Computed values

An O atom (bonded to 3 In; 2.96 Å from the defect) at an O vacancy holding one H (charge +1; as H on metal; the missing O was bonded to 3 In and 1 Ga; nearest metals Ga at 1.9 Å, In at 2.3 Å, In at 2.5 Å, In at 2.8 Å and In at 3.5 Å) in amorphous In-Ga-Zn-O (In:Ga:Zn = 10:1:1) was studied in LAK on r2SCAN geometries (remark: such values missed their lab check; a learned potential made the glass), where its C_Q (e²qQ/h) of ¹⁷O equals 3.69 MHz.
Within r2SCAN+rVV10 on rev-vdW-DF2 geometries, an ordered monolayer of the phosphonic acid C4H11O3P (R-PO(OH)2 → RPO3H* + H*, R = butyl, H* on a surface anion) on pristine MgO(100) (4.55 molecules per nm², 2 per cell) (remark: not checked against measurements; protons moved, so the layer isn't quite the equation's product; the molecules pull a cation off the surface, and may etch it) is found to have a SAM formation energy per molecule vs the unfunctionalized surface and gas-phase precursor (negative if exothermic) of -3.10 eV.
Pd on La's site in cubic La2O3 (Ia-3) (on the 8a site with 6 O neighbours at a mean 2.45 Å) was studied in r2SCAN meta-GGA (remark: the spin is unsure), where its N_unpaired (q = +2) equals 1, its N_unpaired (q = +1) equals 0.0, its N_unpaired (q = 0) equals 1, its N_unpaired (q = -2) equals 1, its N_unpaired (q = -3) equals 0.0 and its local magnetic moment on the Pd atom in charge state +2, within its PAW sphere equals 0.30 Bohr magnetons.
Within rev-vdW-DF2, H loss from SiH3N(C(CH3)(NCH(CH3)2))(CH(CH3)2)* to give SiH2N(C(CH3)(NCH(CH3)2))(CH(CH3)2)* + H* on CoSi2(110) (Co/Si-terminated) (remark: this method missed its lab check; a lower, chelated state may have been missed; it probably has a faster way to split) is found to have an activation energy from the adsorbed reactant of 0.59 eV.
Within LDA on r2SCAN+rVV10 geometries, FE HfO2(111) (Pca2_1) between (111)-oriented nickel plates with no voltage across them (6 cation planes thick, fcc Ni strained to fit the film, abrupt single-domain model, polarization counted from cubic fluorite) (remark: the same calculation in r2SCAN+rVV10 missed its lab check; includes any change in the interface's bonding) is found to have a ΔΦB for electrons (P away from electrode − P toward electrode) of -0.01 eV.
a free-standing (010) film of 6 cation layers cut from antipolar orthorhombic (Pbca) HfO2 (indexed on a 10.0 × 5.2 × 5.0 Å cell, with 2 × (O replaced by 2 F) on each face per 50 Å² cell) was studied in one-shot HSE06 on r2SCAN+rVV10 orbitals and geometries (remark: this method missed its lab check; the k-mesh can miss a band edge), where its IP (bulk VBM, average of both sides) equals 9.12 eV.
A surface Ta atom (bonded to 10 Ta, and to F of the adsorbate; level with the adsorbate-free surface's top heavy atom; one of 5 alike) beside reacted ClF3 (split into Cl (on Ta) and 3 × F (on Ta)) on bare Ta(110) slab (coverage 0.81 per nm²) was studied in r2SCAN+rVV10 (remark: other products may be lower), where its lower end of the Ta–Ta bond-length range equals 2.76 Å, its longest Ta-Ta bond distance equals 3.32 Å and its surface–adsorbate Ta–F bond length equals 2.23 Å.
Within optB86b-vdW on r2SCAN geometries, gold at an interstitial site in tetragonal TiTaN2 (I41/amd) (an ordered alloy) (remark: not checked against measurements; it pushes an atom of N off its site) is found to have an Au defect formation energy (reference: elemental bulk Au) of 10.38 eV.
the product-side complex on the gas-phase ligand-exchange pathway from SnCl2 + AlH(CH3)2 to SnHCl + Al(CH3)2Cl (singlet) was studied in ωB97X-D3(BJ), where its Sn-Cl internuclear distance for the bond broken in going from reactants to products equals 2.58 Å, its bond order (Mayer) of the Sn–Cl bond broken on going from reactants to products equals 0.53, its Al-H internuclear distance for the bond broken in going from reactants to products equals 3.50 Å, its bond order (Mayer) of the Al–H bond broken on going from reactants to products equals 0.00, its Sn–H distance (bond formed in the reaction) equals 1.76 Å and its Mayer bond index of the Sn-H bond that the reaction creates equals 0.95.
An O atom (bonded to 1 In, 1 Ga and 1 Zn; 2.82 Å from the defect) at an O vacancy with one H 3.4 Å away (charge -1; as H on metal; the missing O was bonded to 2 In, 1 Ga and 1 Zn; the metals nearest to the vacant site are In at 1.9 Å, In at 1.9 Å, In at 2.5 Å, Zn at 2.5 Å and Ga at 3.3 Å) in amorphous In-Ga-Zn oxide (In:Ga:Zn = 3:1:1) was studied in r2SCAN meta-GGA (remark: not checked against measurements; a learned potential made the glass; metals trap two of the electrons, and in HSE06 such forms are almost never as stable as charge +1; without the cell's charged background, about 0.2 eV higher per unit of positive charge; with the core hole its sign may differ), where its initial-state O 1s core-level shift (CLS) from the mean O binding energy in the defect-free film equals -0.22 eV and its initial-state oxygen 1s core-electron binding energy minus that of the same atom without the defect equals -0.05 eV.
Within r2SCAN meta-GGA, Ta_i diffusion in zircon-type ZrSiO4 (path: the lowest for long-range travel along one line, charge +2) (remark: the supercell may bias an open shell's anisotropy; not checked against measurements) is found to have a lowest principal component of the activation elastic dipole tensor, transition state minus the orientation average of the ground state (positive if the crystal expands) of -9.4 eV, an intermediate principal value of the saddle-point elastic dipole tensor relative to the orientation-averaged ground state (positive = expansive) of 1.8 eV and a maximum eigenvalue of the elastic dipole difference P_saddle − ⟨Pgs⟩, with ⟨ ⟩ the average over orientations (positive = expansive) of 7.0 eV.
Within rev-vdW-DF2, the band of the C-O stretch of CO bonded to Ni (one mode per cell) at the reacting site after the step Ni(CO)4 → Ni(CO)3* + CO* on bare Rh(111) (1.0 nm² cell) (remark: such values missed their lab check in r2SCAN+rVV10; the product may have lower forms) is found to have a harmonic frequency ω of 2087 cm-1.
A fluorine–fluorine defect pair (F_N–F_N) in GaN (charge +1, spin 1/2, about C1 symmetry, nucleus: F with 2 Ga at 1.94 to 2.02 Å and 1 F at 2.22 Å, part of the defect, 4.18 Å from the atom with the most spin) was studied in r2SCAN on HSE06 geometries (remark: this charge is never the stable one), where its integrated spin magnetization in the atom's Voronoi volume equals 0.001 electrons.
Chromium at the silicon position in sinoite (Si2N2O) (net spin 3 μB at charge -3 and 4 μB at charge -4) was studied in HSE06 hybrid DFT (remark: one charge is never the lowest (negative U); the same atoms are lower as another defect; the spin is unsure; an unsure charge correction; such energies were too low in their lab check), where its vertical absorption energy for exciting an electron from the defect at charge -4 to the conduction band equals 1.25 eV and its vertical optical emission energy, defect to valence band, charge -4 before capture equals 5.34 eV.
the surface reaction Si3H8* → SiH3SiHSiH3* + H* on silicon-terminated Mo3Si(110) precovered with 3.7 N(CH3)2/nm² (1.35 nm² cell) was studied in rev-vdW-DF2 (remark: this method missed its lab check on clean surfaces' barriers; the layer rearranges into a higher form than its reference, and a lower one may exist; an adsorbate has partly split; the search may have missed a lower arrangement of the layer), where its activation energy from the adsorbed reactant equals 0.10 eV and its reverse Ea relative to isolated adsorbed products equals 0.60 eV.
An O atom (bonded to 2 Ge at 1.76 to 1.77 Å with an angle of 154°; 1.8 Å from the defect's centre; 0.5 Å into the Ge from the interface) at a Ge dangling bond (backed by two Ge and one O) (charge 0; spin moment 1 μB; 0.8 Å into the Ge from the interface) in a stack of GeO2 on Ge(001) was studied in HSE06 ΔSCF (remark: atoms' shifts narrowly missed their lab check; one small model of the interface; the mean of any spin-split line; includes this model's interface dipole), where its core-level shift (CLS) of O 1s from its mean binding energy inside the pristine (defect-free) amorphous GeO2 equals -1.46 eV.
Within binary-encounter-Bethe (BEB) theory on G0W0 levels//ωB97X-D3(BJ), gaseous AlMe2(SMe) (name: (methanethiolato)dimethylaluminium) (remark: not checked against measurements) is found to have an electron-impact total ionization cross section (TICS) at 70 eV of 17.1 Å², an electron-impact total ionization cross section (TICS) at 100 eV of 16.1 Å², an electron-impact total ionization cross section (TICS) at 200 eV of 12.2 Å², an electron-impact total ionization cross section (TICS) at 500 eV of 6.91 Å² and an electron-impact total ionization cross section (TICS) at 1000 eV of 4.12 Å².
the decomposition of HCHO* to HCO* + H* on the (0001) surface of ruthenium precovered with ethylbenzene at 1.3 molecules per square nanometer (1.59 nm² cell, PhEt: ethylbenzene) was studied in harmonic transition-state theory on rev-vdW-DF2 (remark: this method missed its lab check on clean surfaces' barriers; any barrier to entering the layer is left out), where its log10 of the reactive sticking probability at 300 °C, assuming no blocking by the layer equals 0.0.
planar-constrained hexagonal h-AlN with 4.17% of the cations replaced by Sr and 4.17% by Ge (stress-free, one quasi-random Al44Sr2Ge2N48 cell) was studied in r2SCAN+rVV10, where its effective coordination number of aluminum equals 4.5, its mean bond distance of Al to its bonded neighbours equals 1.950 Å, its effective coordination number of strontium equals 5.0, its mean bond distance of Sr to its bonded neighbours equals 2.290 Å, its effective coordination number of germanium equals 4.6 and its mean bond distance of Ge to its bonded neighbours equals 1.950 Å.
An ordered monolayer of the carboxylic acid C12H25NO2 (R-COOH → RCOO* + ½ H2, R = 11-aminoundecyl) on bare Cu(100) (5.26 molecules per nm², 2 per cell) was studied in BEEF-vdW on rev-vdW-DF2 geometries (remark: this kind of calculation missed its lab check; such changes were mostly too negative), where its overlayer-induced change in work function ΔW equals -1.55 eV.
InGaZnO4 (R3m) with Lu on 11.1% of the Zn sites (1.4×10²¹ cm⁻³) (crystal with Ga and Zn in separate layers, periodic array of neutral dopants, at the undoped r2SCAN lattice, site symmetry m) was studied in r2SCAN meta-GGA (remark: not checked against measurements; the cell's shape limits the site symmetry), where its average first-shell distance around lutetium equals 2.078 Å, its shortest Lu nearest-neighbor distance equals 2.073 Å, its maximum nearest-neighbour distance of Lu equals 2.080 Å, its magnitude of the Lu off-centring from the lattice site equals 0.04 Å and its mean bond distance between the atom to be replaced and its first neighbours in the perfect host crystal equals 1.987 Å.
Vacancy-trapped phosphorus in hexagonal Ti (P63/mmc) (vacancies in equilibrium, under 1 bar of P2, if no compound forms) was studied in r2SCAN meta-GGA (remark: not checked against measurements; beyond the dilute limit, so only a formal value), where its log10 of the equilibrium concentration of dissolved P in atoms per host atom at 100 °C equals 32.9, its log10 of the equilibrium concentration of dissolved P in atoms per host atom at 400 °C equals 16.4 and its log10 of the equilibrium concentration of dissolved P in atoms per host atom at 800 °C equals 8.8.
Vacancy-mediated migration of bismuth in trigonal Nb2N (P-31m) (on Nb's site, paired with a vacancy of Nb, rich limits set by the pure elements or spontaneous vacancies, ignoring other compounds) was studied in PBEsol on r2SCAN geometries (remark: the same calculation in r2SCAN missed its lab check; diffusion in real samples may be far faster), where its diffusion activation energy at the equilibrium vacancy concentration under Nb-rich conditions equals 5.82 eV and its diffusion activation energy at the equilibrium vacancy concentration under N-rich conditions equals 4.21 eV.
hydrogen interstitial (H_i) in amorphous In-Hf oxide with In:Hf = 5:1 (155-atom sample no. 5) was studied in r2SCAN + transition-state theory (remark: a learned potential made the glass; not checked against measurements), where its proton diffusivity relative to that of the deuteron at 100 °C equals 2.1, its proton diffusivity relative to that of the deuteron at 200 °C equals 2.0, its proton diffusivity relative to that of the deuteron at 300 °C equals 1.8 and its proton diffusivity relative to that of the deuteron at 400 °C equals 1.7.